Simulation summary

r2SCAN meta-GGA run on In7GaAsSb7 (P1), Te on the Sb site (site 2 of 7), 1 out of 14 finished: theoretical occupied-unoccupied gap = 0.000 eV
GGA-PBE run on AlGaNP (Pm), C on the N site (site 3 of 6), 16.7% C doping finished: theoretical occupied-unoccupied gap = 0.000 eV
r2SCAN+D3(BJ) run on Li4Mg2SiSn (Cmm2) finished: theoretical occupied-unoccupied gap = 0.178 eV
GGA-PBEsol run on indium arsenide (Imm2), neutral vacancy on the In sublattice, 32-atom supercell at +2.25% (110) epitaxial strain finished: theoretical occupied-unoccupied gap = 0.000 eV
r2SCAN+D3(BJ) run on HfTiS2Se2 (P3m1), P on the Se site (next to 3 Hf), 1 out of 8 finished: theoretical occupied-unoccupied gap = 0.000 eV
PBE+D4 run on K2Hg2BiSb (P-6m2), neutral Bi-on-Sb antisite, 24-atom cell finished: theoretical occupied-unoccupied gap = 0.000 eV
PBE0 run on CsSb2S4 (P-1), neutral vacancy on the Cs sublattice, 28 atoms/cell finished: theoretical occupied-unoccupied gap = 2.020 eV, total spin magnetic moment of the cell = 1 μ_B, largest local magnetic moment (spin contribution) = 0.298 μ_B
GGA-PBEsol run on InAlAs2 (R3m), Sn on the As site (next to 1 Al and 3 In), 25% Sn doping finished: theoretical occupied-unoccupied gap = 0.000 eV
GGA-PBEsol run on SnSi3Ge4 (I2_12_12_1), neutral vacancy on the Ge sublattice (next to 2 Si and 2 Sn), 32 atoms/cell finished: theoretical occupied-unoccupied gap = 0.000 eV
PBEsol0 run on GeSi7 (R3m), Mg on the Si site (site 1 of 7), 1 out of 28 finished: theoretical occupied-unoccupied gap = 0.000 eV
GGA-PBEsol run on Hf3N2O3 (Cmcm), C on the N site, 25% C doping finished: theoretical occupied-unoccupied gap = 0.000 eV
GGA-PBEsol run on Si4Ge3Sn (P1) finished: theoretical occupied-unoccupied gap = 0.052 eV
r2SCAN meta-GGA run on GaAl2PAs2 (P3m1), neutral Al-on-P antisite defect, 24 atoms/cell finished: theoretical occupied-unoccupied gap = 0.000 eV
DFT-LDA run on alpha2-trititanium aluminide, Mg on the Ti site, 1-in-18 doping, with -2.25% equibiaxial strain parallel to (0001) finished: theoretical occupied-unoccupied gap = 0.000 eV
revPBE+D3 run on GaAlN2 (P3m1), neutral vacancy on the Ga sublattice, 36 atoms/cell finished: theoretical occupied-unoccupied gap = 0.223 eV
PBEsol0 run on CrFeO3 (R-3), neutral vacancy on the Cr sublattice, 40 atoms/cell finished: theoretical occupied-unoccupied gap = 2.478 eV, total spin magnetic moment of the cell = 22 μ_B, largest local magnetic moment (spin contribution) = 3.970 μ_B